Crystal	Symmetry	System	Functional	Remark	Result
V8W	I4/mmm, tetragonal	-	WC	-	density of states within about 0.4 eV of the Fermi level 1.467 states/eV per atom
2H-CuO2Y	-	Pb_Cu, sublattice concentration 1/8	r2SCAN meta-GGA	-	net spin moment of the cell 0.999 μB; largest spin moment on one atom 0.245 μB
Ag3Cu7	R-3m, rhombohedral	-	r²SCAN+rVV10	-	density of states within about 0.4 eV of the Fermi level 0.277 states/eV per atom
Cd2K2O4Sr	C2/m, monoclinic	-	DFT (PBEsol)	-	elastic Debye temperature 304.9 K
(110) InRhRuTi surface	F-43m, cubic	8.8-Å-thick slab	DFT-LDA	doubtful: it includes the strain energy of another functional's geometry	surface energy 2.19 J/m²
Ge3Mg2O8	C2/m, monoclinic	-	MACE-MPA-0+D3(BJ) (machine-learned potential)	-	energy of formation -2.24 eV per atom
IrMg5Pd4	P4/mmm, tetragonal	-	DFT (PBEsol)	without LO-TO splitting	top optical phonon 347 cm⁻¹
Sb3Se4	R-3m, rhombohedral	-	rVV10	-	density of states within about 0.4 eV of the Fermi level 0.405 states/eV per atom
CoFeHfSi2	I-4m2, tetragonal	-	r2SCAN meta-GGA	-	volume 13.2 Å³ per atom
Au5Ag6Zn	Immm	(001) surface, 18.1 Å film	r2SCAN meta-GGA	doubtful	density of states within about 0.2 eV of the Fermi level 0.285 states/eV per atom
Ge4Ni4Ti2Zr	Imm2, orthorhombic	-	r2SCAN meta-GGA	-	mean distance from Ti to its 6 nearest neighbours 2.729 Å
Ta4InC3	P63/mmc	-	HLE17	-	density of states within about 0.4 eV of the Fermi level 0.298 states/eV per atom
Hf2MnRh	P4/mmm, tetragonal	-	PET-OMat-S (machine-learned potential)	-	shear modulus (Hill average) 75.18 GPa; Young's modulus (Hill average) 196.9 GPa; elastic constant C11 288.4 GPa; elastic constant C12 114.7 GPa; elastic constant C13 108.7 GPa; elastic constant C33 312.3 GPa
ordered Sn0.5Ge0.25Si0.25	Cm, monoclinic	V_Sn^{0} (next to 3 Ge and 1 Sn), 24-atom simulation cell, with respect to the elemental phases	optB88-vdW	doubtful: it includes the strain energy of another functional's geometry	defect formation energy 1.61 eV
C2CuN3	Cmcm, orthorhombic	-	HSE06+D3(BJ)	-	computed widest gap near the Fermi level 3.417 eV; computed gap between filled and empty levels 3.417 eV
Co5Pd3	Amm2	-	r²SCAN-L	doubtful: it includes the strain energy of another functional's geometry	energy of mixing from Co and Pd in the P63/mmc structure 61.66 meV/atom
Hf3PtSe8	C2/m, monoclinic	-	rVV10	-	computed band gap 0.18 eV
Al3GaN6Sc2	P4mm, tetragonal	-	r2SCAN meta-GGA	-	lattice constant a 3.021 Å; lattice constant c 12.65 Å
IrNb	P4/mmm, tetragonal	Y_Nb, sublattice concentration 1/16	r2SCAN meta-GGA	-	density of states within about 0.4 eV of the Fermi level 0.788 states/eV per atom
CdPbS3SeSn2	Cm, monoclinic	-	DFT (PBEsol)	-	energy of formation -0.48 eV per atom
INa2O6Sc	R-3, rhombohedral	Br_I, sublattice concentration 1/4	r2SCAN meta-GGA	-	lattice constant a 5.452 Å; lattice constant c 13.35 Å; mean distance from the doped site to its 6 nearest neighbours 1.788 Å; change in volume per atom -1.675 %
In3O2Sr7	P2/m, monoclinic	Sn_In (next to 2 In and 10 Sr), sublattice concentration 1/6	r2SCAN meta-GGA	-	substitution energy -0.51 eV
(010) ordered Sb2Se1.5Te1.5 surface	Immm, orthorhombic	6.0-Å-thick slab	HISS	doubtful: it includes the strain energy of another functional's geometry	surface energy 0.09 J/m²
Ge2Mo5V	P-4m2, tetragonal	O_i^{0}, 32-site supercell	r2SCAN meta-GGA	-	largest shift of a host atom 0.240 Å
MgO4SnZn2	Cm, monoclinic	-	r2SCAN meta-GGA	-	lattice constant a 12.20 Å; lattice constant b 3.341 Å; lattice constant c 5.583 Å; density 5.373 g/cm³; mean distance to the nearest neighbour 1.993 Å; β of the conventional cell 113.4 °
B3C5Ce4	Pmm2, orthorhombic	-	DFT (PBEsol)	-	volume 12.8 Å³ per atom
Ag4BaMg2	I4/mmm, tetragonal	V_Ba^{0}, 28-site supercell	r2SCAN meta-GGA	-	mean outward shift of the defect site's first shell of neighbours -0.077 Å; largest shift of a host atom 0.217 Å
ordered CaMo0.5W0.5O4	P2/c, monoclinic	-	HLE17	-	hole mass (harmonic mean over directions) 2.654 m_e
(111) Pt3Rh surface	Pm-3m, cubic	4.5-Å-thick slab	HSE06 hybrid DFT	doubtful	density of states within about 0.2 eV of the Fermi level 1.224 states/eV per atom
Zr3NbSe8	R-3m	sheet, 2 layers	r²SCAN+D3(BJ)	-	density of states within about 0.2 eV of the Fermi level 0.383 states/eV per atom
ordered Sr0.5Ca0.5TiN2	P4mm, tetragonal	Sr_i^{0}, 32-site supercell	r2SCAN meta-GGA	doubtful: the moment doesn't fit the electron count, so bands are partly filled on this k-mesh	net spin moment of the cell 0.643 μB; largest spin moment on one atom 0.068 μB
Cd2Mg3Te6Zn	P-4m2, tetragonal	Sb_Te (site 2 of 3), sublattice concentration 1/24	HSE06 hybrid DFT	-	computed gap between filled and empty levels 0.000 eV